DFT results

| crystal | symmetry | system | method | remark | result |
|---|---|---|---|---|---|
| Hf2Ti5N7 | R-3m | - | PBEsol+DMFT | - | maximum long-time d-shell magnetic moment in the paramagnetic phase 0.085 μB; maximum instantaneous local moment of a d shell 1.435 μB |
| V4AgS8 | I-4m2 | (001) surface, 4.8 Å film | PBEsol+DMFT | - | maximum long-time d-shell magnetic moment in the paramagnetic phase 1.100 μB; maximum instantaneous local moment of a d shell 2.005 μB; quasiparticle mass renormalization 2.201 |
| Al2NiO4 | I41/amd, No. 141 | Be atom occupying a Ni lattice site (Be(Ni)), 1 in 4 | PBEsol+DMFT | - | maximum long-time d-shell magnetic moment in the paramagnetic phase 1.948 μB; maximum instantaneous local moment of a d shell 1.964 μB |
| CaMg2MnSe4 | Fmmm, No. 69 | P atom occupying a Se lattice site (P(Se)) (next to 1 Ca, 4 Mg and 1 Mn), 1 in 16 | PBEsol+DMFT | - | maximum long-time d-shell magnetic moment in the paramagnetic phase 4.794 μB; maximum instantaneous local moment of a d shell 4.815 μB |
| L12 Fe3Pt | Pm-3m, No. 221 | Li atom occupying a Fe lattice site (Li(Fe)), 1 in 24 | PBEsol+DMFT | doubtful: the cells may differ in a second way, such as a distortion that only some of them made, so their differences needn't come from the stated change | maximum long-time d-shell magnetic moment in the paramagnetic phase 2.515 μB; maximum instantaneous local moment of a d shell 2.770 μB |
| CoZnZr2 | P4/mmm, No. 123 | - | PBEsol+DMFT | - | maximum long-time d-shell magnetic moment in the paramagnetic phase 0.520 μB; maximum instantaneous local moment of a d shell 1.521 μB |
| HfNb2Ga2 | P4/mbm | - | PBEsol+DMFT | - | maximum long-time d-shell magnetic moment in the paramagnetic phase 0.123 μB; maximum instantaneous local moment of a d shell 1.749 μB; quasiparticle mass renormalization 1.090 |
| Al5CoFe4 | P4/mmm, No. 123 | neutral missing Al atom (v(Al)) (site 2 of 3), 40-atom cell | PBEsol+DMFT | - | maximum long-time d-shell magnetic moment in the paramagnetic phase 1.155 μB; maximum instantaneous local moment of a d shell 1.991 μB |
| YFeC | P42/mmc | Sr substituting for Y, 1 in 8 | PBEsol+DMFT | - | maximum long-time d-shell magnetic moment in the paramagnetic phase 1.531 μB; maximum instantaneous local moment of a d shell 2.145 μB |
| N8RuSc7 | Fmmm, No. 69 | close pair | PBEsol+DMFT | - | maximum long-time d-shell magnetic moment in the paramagnetic phase 0.515 μB; maximum instantaneous local moment of a d shell 1.526 μB |
| MnRhTe | F-43m, No. 216 | - | PBEsol+DMFT | - | maximum long-time d-shell magnetic moment in the paramagnetic phase 3.892 μB; maximum instantaneous local moment of a d shell 3.992 μB |
| Al2MnPdPt2Ti2 | P-4m2, No. 115 | neutral Pt-on-Pd antisite (Pt(Pd)), 32-atom cell | PBEsol+DMFT | - | maximum long-time d-shell magnetic moment in the paramagnetic phase 0.464 μB; maximum instantaneous local moment of a d shell 1.948 μB |
| MgMnHfSe4 | Imma | neutral Mn vacancy, 28-atom cell | PBEsol+DMFT | - | maximum long-time d-shell magnetic moment in the paramagnetic phase 4.444 μB; maximum instantaneous local moment of a d shell 4.494 μB |
| NiS4V2 | C2/m, No. 12 | - | PBEsol+DMFT | - | maximum long-time d-shell magnetic moment in the paramagnetic phase 0.398 μB; maximum instantaneous local moment of a d shell 1.852 μB; quasiparticle mass renormalization 1.477 |
| CaFe2PSi(100) slab | I4mm, No. 107 | 5.8 Å film | PBEsol+DMFT | - | maximum long-time d-shell magnetic moment in the paramagnetic phase 1.374 μB; maximum instantaneous local moment of a d shell 2.010 μB; quasiparticle mass renormalization 3.157 |
| GeNi6Zn2(10-10) slab | P-62m, No. 189 | 5.9 Å film | PBEsol+DMFT | - | maximum long-time d-shell magnetic moment in the paramagnetic phase 0.272 μB; maximum instantaneous local moment of a d shell 0.996 μB; quasiparticle mass renormalization 1.829 |
| Fe3Pd5 | P4/mmm, No. 123 | - | PBEsol+DMFT | - | maximum long-time d-shell magnetic moment in the paramagnetic phase 2.835 μB; maximum instantaneous local moment of a d shell 2.977 μB |
| Al8Fe4Sc | I4/mmm, No. 139 | - | PBEsol+DMFT | - | maximum long-time d-shell magnetic moment in the paramagnetic phase 0.894 μB; maximum instantaneous local moment of a d shell 1.865 μB |
| Te3V2 | R-3c, No. 167 | neutral native vanadium interstitial, 30-atom cell | PBEsol+DMFT | - | maximum long-time d-shell magnetic moment in the paramagnetic phase 2.768 μB; maximum instantaneous local moment of a d shell 3.033 μB |
| FeKO6Ti2 | C2/c, No. 15 | N atom occupying an O lattice site (N(O)) (site 3 of 3), 1 in 24 | PBEsol+DMFT | not the ground state | maximum long-time d-shell magnetic moment in the paramagnetic phase 4.608 μB; maximum instantaneous local moment of a d shell 4.647 μB |
| Co6Ga5Hf(010) slab | Cmmm, No. 65 | 12.2 Å film | PBEsol+DMFT | - | maximum long-time d-shell magnetic moment in the paramagnetic phase 0.643 μB; maximum instantaneous local moment of a d shell 1.532 μB; quasiparticle mass renormalization 1.819 |
| V3Se4 | C2/m | (110) surface, 12.8 Å film | PBEsol+DMFT | not the ground state | maximum long-time d-shell magnetic moment in the paramagnetic phase 2.231 μB; maximum instantaneous local moment of a d shell 2.647 μB |
| FeGaGeMn5 | Amm2, No. 38 | - | PBEsol+DMFT | - | maximum long-time d-shell magnetic moment in the paramagnetic phase 1.679 μB; maximum instantaneous local moment of a d shell 2.503 μB |
| LiNi2Si | Fm-3m | - | PBEsol+DMFT | - | maximum long-time d-shell magnetic moment in the paramagnetic phase 0.079 μB; maximum instantaneous local moment of a d shell 0.955 μB |
| Ba5LiNb4O15 | R-3m, No. 166 | S atom occupying an O lattice site (S(O)) (site 1 of 3), 1 in 15 | PBEsol+DMFT | - | maximum long-time d-shell magnetic moment in the paramagnetic phase 0.215 μB; maximum instantaneous local moment of a d shell 1.453 μB |
| PdNi7 | P4/mmm | - | PBEsol+DMFT | - | maximum long-time d-shell magnetic moment in the paramagnetic phase 0.400 μB; maximum instantaneous local moment of a d shell 1.050 μB |
| Au4MnY(110) slab | P4/mmm, No. 123 | 7.5 Å film | PBEsol+DMFT | - | maximum long-time d-shell magnetic moment in the paramagnetic phase 4.017 μB; maximum instantaneous local moment of a d shell 4.088 μB |
| Al2Mn3Re | Amm2, No. 38 | - | PBEsol+DMFT | - | maximum long-time d-shell magnetic moment in the paramagnetic phase 0.578 μB; maximum instantaneous local moment of a d shell 2.123 μB; quasiparticle mass renormalization 1.470 |
| A15 GeV3 | Pm-3n, No. 223 | Mo atom occupying a vanadium lattice site (Mo(V)), 16.7% Mo | PBEsol+DMFT | - | maximum long-time d-shell magnetic moment in the paramagnetic phase 0.255 μB; maximum instantaneous local moment of a d shell 1.877 μB |
| BCo6Hf2 | P4/mmm, No. 123 | Zr atom occupying a Hf lattice site (Zr(Hf)), 1 in 8 | PBEsol+DMFT | - | maximum long-time d-shell magnetic moment in the paramagnetic phase 0.321 μB; maximum instantaneous local moment of a d shell 1.448 μB |
| CrIn2O6Sc | R3, No. 146 | - | PBEsol+DMFT | - | maximum long-time d-shell magnetic moment in the paramagnetic phase 2.937 μB; maximum instantaneous local moment of a d shell 3.067 μB |
| BaO3Ti | C2/m, No. 12 | - | PBEsol+DMFT | - | maximum long-time d-shell magnetic moment in the paramagnetic phase 0.000 μB; maximum instantaneous local moment of a d shell 1.208 μB |